r2SCAN run on CsScSe2 (R-3m, No. 166), temperature: 600, doping: 21 finished: electron conductivity effective mass at n = 10²¹ cm⁻³ and 600 K = 0.77 m0, Fermi surface complexity factor at an electron concentration of 10²¹ cm⁻³ and 600 K = 3.0, maximum n-type power factor at 600 K (τ = 10 fs) = 33.5 μW/(cm K²), best-axis power factor S²σ at optimal electron doping at 600 K for a relaxation time of 10 fs = 40.8 μW/(cm K²), best-to-worst-axis S²σ ratio at 600 K, at the electron concentration that maximises the best-axis S²σ = 2.3, conductivity effective mass m*c at 600 K for a hole concentration of 10²¹ cm⁻³ = 1.05 m0
r2SCAN with spin-orbit coupling run on pyrite-type PtP2, temperature: 600, doping: 21 finished: electron conductivity effective mass at n = 10²¹ cm⁻³ and 600 K = 1.27 m0, maximum n-type power factor at 600 K (τ = 10 fs) = 64.5 μW/(cm K²), best-axis power factor S²σ at optimal electron doping at 600 K for a relaxation time of 10 fs = 64.5 μW/(cm K²), conductivity effective mass m*c at 600 K for a hole concentration of 10²¹ cm⁻³ = 0.34 m0, maximum p-type power factor at 600 K (τ = 10 fs) = 71.6 μW/(cm K²), peak thermoelectric power factor (PF) for holes along the most favourable axis at 600 K with a constant relaxation time of 10 fs = 71.6 μW/(cm K²)